Task: estimate the r2SCAN result for intermetallic Zr₂Fe₃Ga in P6₃/mmc, hexagonal.
Answer: ρ 7.65 g/cm³, signed distance to the hull of all other phases (positive above) 17 meV per atom, cohesive energy of the solid 5.03 eV per atom and density of states at the Fermi level 0.80 per eV per atom